{"formula": "Nb₂SC MAX phase", "case": "substitutional B impurity at the C site (BC), on 1 of 8 sublattice sites", "xc": "DFT-PBE", "remark": "doubtful: it includes the strain energy of another functional's geometry", "substitutional energy [eV]": -0.37}
{"formula": "Ti4C3N", "sg": "R-3m", "case": "S substituting for N, 1 in 4", "xc": "MACE-MPA-0 (machine-learned potential)", "substitutional energy [eV]": 1.82}
{"formula": "1T-VS₂", "sg": "P3̄m1", "case": "substitutional Te impurity at the S site (Te_S), on 1 of 18 sublattice sites", "xc": "SevenNet-0 (machine-learned potential)", "remark": "doubtful: it includes the strain energy of another functional's geometry", "substitutional energy [eV]": 0.22}
{"formula": "TiNbRu₄Al₂", "sg": "P4/mmm", "case": "substitutional Zn impurity at the Al site (ZnAl) (site 1 of 2), on 1 of 8 sublattice sites", "xc": "DFT (r2SCAN)", "substitutional energy [eV]": 1.89}
{"formula": "InAl2Sb3", "sg": "P1", "case": "Sn substituting for Al (site 2 of 4), 1 in 8", "xc": "DFT (r2SCAN)", "remark": "doubtful", "substitutional energy [eV]": 1.16}
{"formula": "Bi₂Sb₂SeTe₅", "sg": "P1̄", "case": "substitutional Pb impurity at the Bi site (PbBi), on 1 of 6 sublattice sites", "xc": "PBEsol+D3", "remark": "doubtful: it includes the strain energy of another functional's geometry", "substitutional energy [eV]": 0.01}
{"formula": "willemite-II Si3N4", "sg": "I-43d", "case": "Ge substituting for Si, 1 in 12", "xc": "PBE+D3(BJ)", "remark": "doubtful: it includes the strain energy of another functional's geometry", "substitutional energy [eV]": 2.60}
{"formula": "CO₂", "sg": "P3₁21", "case": "substitutional Ge impurity at the C site (GeC), on 1 of 9 sublattice sites", "xc": "RPBE+D3", "remark": "doubtful: it includes the strain energy of another functional's geometry", "substitutional energy [eV]": -2.05}
{"formula": "B₄P₃N", "sg": "P4̄3m", "case": "substitutional O impurity at the P site (OP), on 1 of 12 sublattice sites", "xc": "SevenNet-0 (machine-learned potential)", "substitutional energy [eV]": -0.04}
{"formula": "Al7P3As4", "sg": "C2", "case": "Ge substituting for Al (site 2 of 4), 1 in 14", "xc": "PET-OMat-S (machine-learned potential)", "substitutional energy [eV]": 1.46}
{"formula": "ordered Si₀.₅Ge₀.₅", "sg": "P3m1", "case": "substitutional In impurity at the Si site (InSi), on 1 of 18 sublattice sites", "xc": "PET-OMat-S (machine-learned potential)", "substitutional energy [eV]": 0.89}
{"formula": "brunogeierite (GeFe₂O₄)", "case": "substitutional Ag impurity at the Ge site (AgGe), on 1 of 4 sublattice sites", "xc": "DFT-PBE", "remark": "doubtful", "substitutional energy [eV]": 2.43}
{"formula": "NbMoS₄", "sg": "P6̄m2", "case": "substitutional Sc impurity at the Nb site (ScNb), on 1 of 4 sublattice sites", "xc": "PET-OMat-S (machine-learned potential)", "remark": "doubtful: it includes the strain energy of another functional's geometry", "substitutional energy [eV]": -0.17}
{"formula": "KCaCO3F", "sg": "P-6m2", "case": "Ba substituting for K, 1 in 4", "xc": "DFT-PBE", "substitutional energy [eV]": 0.82}
{"formula": "ZrPtSi₂", "sg": "Pmn2₁", "case": "substitutional Ir impurity at the Pt site (IrPt), on 1 of 8 sublattice sites", "xc": "DFT-PBEsol", "substitutional energy [eV]": -0.06}
{"formula": "zinc-blende AlP", "sg": "F-43m", "case": "S substituting for P, 1 in 27", "xc": "PET-MAD-S 1.6 (machine-learned potential)", "substitutional energy [eV]": -0.74}